r2SCAN predicts that PtSSe2Y4 (P2/m, no. 10) has a bare intraband plasma frequency ħω_p of 2.77 eV, a smallest principal value of unscreened ħω_p of 2.52 eV, a lowest bulk plasmon energy of 12.47 eV, a solar absorptivity of the opaque material of 57 %, a T_vis of a 10 nm film of 57 % and a bandwidth of hyperbolic dispersion of 0.00 eV.
r2SCAN gives Ba2Ni2Au (Immm) a bare intraband plasma frequency ħω_p of 3.03 eV, a smallest principal value of unscreened ħω_p of 1.74 eV, a lowest bulk plasmon energy of 8.64 eV, a solar absorptivity of the opaque material of 47 %, a T_vis of a 10 nm film of 29 % and a bandwidth of hyperbolic dispersion of 0.00 eV.
r2SCAN gives Ge2MgTh (I4/mmm, no. 139) a bare intraband plasma frequency ħω_p of 2.18 eV, a smallest principal value of unscreened ħω_p of 0.92 eV, a lowest bulk plasmon energy of 14.68 eV, a solar absorptivity of the opaque material of 45 %, a T_vis of a 10 nm film of 19 % and a bandwidth of hyperbolic dispersion of 0.00 eV.
r2SCAN gives TaRh4In3 (P4/mmm) a bare intraband plasma frequency ħω_p of 4.59 eV, a smallest principal value of unscreened ħω_p of 4.16 eV, a lowest bulk plasmon energy of 12.41 eV, a solar absorptivity of the opaque material of 43 %, a T_vis of a 10 nm film of 25 % and a bandwidth of hyperbolic dispersion of 0.00 eV.
r2SCAN gives Hf6InZn (P4/mmm, no. 123) a bare intraband plasma frequency ħω_p of 3.31 eV, a lowest bulk plasmon energy of 14.66 eV, a Q_LSP (−ε′/ε″) at 633 nm of 0.23, a solar absorptivity of the opaque material of 38 %, a T_vis of a 10 nm film of 21 % and a bandwidth of hyperbolic dispersion of 0.00 eV.
r2SCAN predicts that Ag2Al3Eu (P6/mmm, no. 191) has a bare intraband plasma frequency ħω_p of 4.05 eV, a lowest bulk plasmon energy of 12.31 eV, a Q_LSP (−ε′/ε″) at 633 nm of 0.21, a solar absorptivity of the opaque material of 39 %, a T_vis of a 10 nm film of 20 % and a bandwidth of hyperbolic dispersion of 0.00 eV.
r2SCAN predicts that AgGa2LaRh (P4/nmm, no. 129) has a bare intraband plasma frequency ħω_p of 4.38 eV, a smallest principal value of unscreened ħω_p of 3.91 eV, a lowest bulk plasmon energy of 12.60 eV, a Q_LSP (−ε′/ε″) at 633 nm of 0.44, a solar absorptivity of the opaque material of 38 % and a T_vis of a 10 nm film of 30 %.
r2SCAN gives AlAu4CaSc2 (R-3m, no. 166) a bare intraband plasma frequency ħω_p of 3.44 eV, a smallest principal value of unscreened ħω_p of 3.37 eV, a lowest bulk plasmon energy of 12.05 eV, a Q_LSP (−ε′/ε″) at 633 nm of 0.45, a solar absorptivity of the opaque material of 38 % and a T_vis of a 10 nm film of 30 %.
r2SCAN gives InGa3Sn2 (Cmcm) a bare intraband plasma frequency ħω_p of 8.11 eV, a smallest principal value of unscreened ħω_p of 6.72 eV, a lowest bulk plasmon energy of 12.92 eV, a Q_LSP (−ε′/ε″) at 633 nm of 1.2, a solar absorptivity of the opaque material of 16 % and a T_vis of a 10 nm film of 14 %.
r2SCAN predicts that NbPd12Cu3 (P4/mmm) has a bare intraband plasma frequency ħω_p of 3.60 eV, a smallest principal value of unscreened ħω_p of 2.61 eV, a lowest bulk plasmon energy of 8.16 eV, a Q_LSP (−ε′/ε″) at 633 nm of 0.62, a solar absorptivity of the opaque material of 31 % and a T_vis of a 10 nm film of 22 %.
r2SCAN predicts that As2Cr2Eu (I4/mmm, no. 139) has a bare intraband plasma frequency ħω_p of 2.76 eV, a smallest principal value of unscreened ħω_p of 1.99 eV, a lowest bulk plasmon energy of 15.41 eV, a solar absorptivity of the opaque material of 56 %, a T_vis of a 10 nm film of 42 % and a bandwidth of hyperbolic dispersion of 0.00 eV.
r2SCAN gives AlBaIn3 (I4mm, no. 107) a bare intraband plasma frequency ħω_p of 3.95 eV, a smallest principal value of unscreened ħω_p of 2.50 eV, a lowest bulk plasmon energy of 10.80 eV, a solar absorptivity of the opaque material of 38 %, a T_vis of a 10 nm film of 16 % and a bandwidth of hyperbolic dispersion of 0.21 eV.